Computed values

Task: estimate the r2SCAN meta-GGA result for BaMg₃Pb₂ [C2/m, no. 12].
Answer: field gradient Vzz (Ba) 3.50 ×10²¹ V/m², field gradient's asymmetry (Ba) 0.53, quadrupole coupling size (Ba) 20.0 MHz and highest NQR line (Ba) 10.5 MHz

Task: estimate the r2SCAN meta-GGA result for Sr₂AgMoO₆ [P2₁/c, no. 14].
Answer: field gradient Vzz (Ag) 10.4 ×10²¹ V/m², field gradient's asymmetry (Ag) 0.06, field gradient Vzz (Sr) -4.66 ×10²¹ V/m², field gradient's asymmetry (Sr) 0.42, quadrupole coupling size (Sr) 34.4 MHz and highest NQR line (Sr) 5.65 MHz